Computed values

the reaction CH3CHCH2* → CH3CHCH* + H* on Si-terminated CoSi2(111) | rev-vdW-DF2 (remark: the saddle has no imaginary mode on a rigid slab) | carbon-hydrogen distance in the activated complex (bond being broken) 2.02 Å | Bader charge on the adsorbate in the transition state (net) -1.48 e | ZPE(TS) − ZPE(reactant state) -0.10 eV
Mo(110) slab with a p(2×1) array of O adatoms in threefold-coordinated hollows (½ monolayer), surface Mo atom (bonded to 2 O and 10 Mo, and to N of the adsorbate; 1.1 Å below the adsorbate-free surface's top heavy atom) beside intact adsorbed Zr(NMe2)4, θ = 0.89 nm⁻² | r2SCAN+rVV10 (remark: partly dissociated, with a bond stretched by over 18%) | shortest Mo-O bond distance 2.06 Å | largest bond length d(Mo–O) 2.15 Å | minimum Mo–Mo bond length 2.51 Å | longest Mo–Mo bond 3.24 Å | substrate–adsorbate bond distance d(Mo–N) 2.45 Å